{"formula": "NbMo2CN2", "sg": "P3m1", "case": "(11-20) face, 7.3 Å thin film", "xc": "DFT (PBE)", "electron work function [eV]": 4.28}
{"formula": "La2IrAgSb2", "sg": "R3m", "case": "(11-20) face, 9.5 Å thin film", "xc": "DFT (PBEsol)", "remark": "doubtful: it includes the strain energy of another functional's geometry", "specific surface energy [J/m2]": 0.97}
{"formula": "MoCo2B4", "case": "(001)-oriented slab, around 12 Å in thickness", "xc": "DFT-LDA", "density of states N(E) averaged over approximately E_F ± 0.2 eV [states/eV per atom]": 0.401}
{"formula": "HfZrSnSe2S4", "case": "nanosheet", "xc": "HSEsol", "theoretical energy gap [eV]": 1.35}
{"formula": "Sc4YN5", "sg": "C2/m", "case": "point defect Va_N[0] (next to 4 Sc and 2 Y), pure-element reservoirs, 50-atom supercell", "xc": "MACE-MPA-0 (machine-learned potential)", "defect formation enthalpy ΔH_f [eV]": 2.79}
{"formula": "CuInSSe", "sg": "Pmm2", "xc": "DFT (PBEsol)", "lattice parameter a [angstrom]": 3.992, "unit-cell parameter b [angstrom]": 4.006, "cell parameter along the c axis [angstrom]": 5.605}
{"formula": "Mg3SSeTe", "sg": "P3m1", "case": "(11-20) surface, 6.4 Å film", "xc": "DFT (PBE)", "valence band maximum below the vacuum level [eV]": 5.60}
{"formula": "BiCuSeO", "sg": "P4/nmm", "xc": "HSEsol", "theoretical direct band gap [eV]": 1.115}
{"formula": "AgI-IV", "case": "nanosheet, N = 3 layers", "xc": "HSE06 hybrid DFT", "electron affinity [eV]": 3.61}
{"formula": "B2NAs", "sg": "C2/m", "case": "point defect O_N, (010) biaxial strain ε_∥ = +3% (ordered-cell indexing), 12.5% O", "xc": "DFT (PBEsol)", "density of states N(E) averaged over approximately E_F ± 0.4 eV [states/eV per atom]": 0.111}
{"formula": "GaBSb2", "sg": "R3m", "xc": "r2SCAN meta-GGA", "density of states N(E) averaged over approximately E_F ± 0.4 eV [states/eV per atom]": 0.063}
{"formula": "V6GaSi", "sg": "Pm-3", "case": "point defect As_Si, on 1 of 4 sublattice sites", "xc": "DFT (PBE)", "remark": "doubtful", "density of states N(E) averaged over approximately E_F ± 0.4 eV [states/eV per atom]": 1.258, "spin polarization near the Fermi level [%]": -7.26, "M_tot per cell [μ_B]": 3.972}
{"formula": "TiGeO4", "sg": "Cmmm", "xc": "DFT (PBEsol)", "V/N [Å3/atom]": 9.9}
{"formula": "HfZrIn2", "sg": "P21/m", "xc": "DFT (PBEsol)", "V/N [Å3/atom]": 22.2}
{"formula": "RuNiGe2", "sg": "Pmc21", "case": "(010) surface, 18.5 Å film", "xc": "DFT (PBEsol)", "specific surface energy [J/m2]": 2.75}
{"formula": "ZrSnN2Cl2", "case": "sheet", "xc": "BLYP", "valence band maximum below the vacuum level [eV]": 7.04}
{"formula": "PbZnO2", "sg": "P4/nmm", "case": "point defect Al_Zn, (001) biaxial strain ε_∥ = +2% (ordered-cell indexing), 25% Al", "xc": "DFT (PBEsol)", "theoretical largest energy gap near the Fermi level [eV]": 0.215, "theoretical energy gap between occupied and unoccupied states [eV]": 0.000}
{"formula": "Ta3TiSi4", "sg": "Fmmm", "xc": "DFT (PBE)", "remark": "doubtful: the cell and its end members may not have kept one structure", "enthalpy of mixing ΔH_mix from the Cmmm end members TiSi and TaSi [meV per atom]": -6.859}
{"formula": "B2 CoAl", "sg": "Pm-3m", "case": "(110) surface, 4.0 Å film", "xc": "RPBE", "electron work function [eV]": 4.62}
{"formula": "Mg2ZnO3", "sg": "P-3m1", "case": "(10-10) surface, 5.2 Å film", "xc": "HSE06@PBE", "theoretical energy gap [eV]": 2.89}
{"formula": "NbSiAs", "sg": "P4/nmm", "case": "(100) face, 10.4 Å thin film", "xc": "DFT (PBE)", "remark": "doubtful: it includes the strain energy of another functional's geometry", "specific surface energy [J/m2]": 1.89}
{"formula": "fluorite-type PtSn2", "case": "(111) face, 11.2 Å thin film", "xc": "MACE-MPA-0 (machine-learned potential)", "specific surface energy [J/m2]": 0.53}
{"formula": "orthorhombic AgInS2", "case": "(010) face, 4.1 Å thin film", "xc": "SCAN", "electron affinity [eV]": 3.88}
{"formula": "MgBC", "sg": "P-6m2", "xc": "revTPSS", "density of states N(E) averaged over approximately E_F ± 0.4 eV [states/eV per atom]": 0.165}